Bi1 La3 Te2 (P-3m1, trigonal)
functional: DFT (r2SCAN)
energy of formation: -1.7 eV per atom

Zn3BeTe4 (I-42m)
functional: r2SCAN+rVV10
energy of formation: -0.5 eV per atom

Ag2 Se4 W1 (I-42m, tetragonal)
functional: vdW-DF-cx
energy of formation: -0.1 eV per atom

Hf3 P1 Se3 (I4$_{1}$32, cubic)
functional: r2SCAN+rVV10
energy of formation: -1.5 eV per atom

Ag1 In1 Se1 Te1 (I2$_{1}$2$_{1}$2$_{1}$, orthorhombic)
functional: r2SCAN+rVV10
energy of formation: -0.4 eV per atom

Cs2 P1 Se5 (P-1, triclinic)
functional: r2SCAN+rVV10
energy of formation: -0.8 eV per atom

Er3 Ga4 Ni2 (P-6, hexagonal)
functional: DFT (r2SCAN)
energy of formation: -0.7 eV per atom

S1 Sc4 Se3 (Cmmm, orthorhombic)
functional: r2SCAN+rVV10
energy of formation: -1.9 eV per atom

Be2 Nb1 Zr1 (Amm2, orthorhombic)
functional: DFT (r2SCAN)
energy of formation: -0.1 eV per atom

In1 Mo1 Zr2 (Fm-3m, cubic)
functional: DFT (r2SCAN)
energy of formation: -0.2 eV per atom

O6 Sc1 V2 (P1, triclinic)
functional: r2SCAN+U
energy of formation: -2.8 eV per atom

Al3 Fe3 Mn2 (Immm, orthorhombic)
functional: DFT (r2SCAN)
energy of formation: -0.2 eV per atom

Bi6 O20 Sr1 V4 (P-1, triclinic)
functional: DFT (r2SCAN)
energy of formation: -2.1 eV per atom

NaC6O3N3H15Br (P31c)
functional: HSE06+D3
energy of formation: -0.5 eV per atom

As4 Ba4 Ge1 (P-43n, cubic)
functional: r2SCAN+rVV10
energy of formation: -1.2 eV per atom

Cu1 Rh1 Zr1 (Cmcm, orthorhombic)
functional: DFT (r2SCAN)
energy of formation: -0.6 eV per atom

Ba1 Pd3 Sn2 (P6mm, hexagonal)
functional: DFT (r2SCAN)
energy of formation: -0.7 eV per atom

Li2CoGeO4 (Pc)
functional: r2SCAN+U
energy of formation: -2.0 eV per atom

Cr3 Fe1 Mn2 O8 (R-3m, rhombohedral)
functional: r2SCAN+U
energy of formation: -2.2 eV per atom

Zn2Sn2As3P (C2)
functional: r2SCAN+rVV10
energy of formation: -0.3 eV per atom

CuCr2O4 (I41/amd)
functional: r2SCAN+U
energy of formation: -1.9 eV per atom
observed: formation enthalpy -1293 kJ/mol (298 K)

Ba12PtAu6 (R-3)
functional: DFT (r2SCAN)
energy of formation: -0.6 eV per atom

Pt6 Y1 Zr1 (Fm-3m, cubic)
functional: DFT (r2SCAN)
energy of formation: -1.1 eV per atom

YAlSe3 (Pm)
functional: r2SCAN+rVV10
energy of formation: -1.6 eV per atom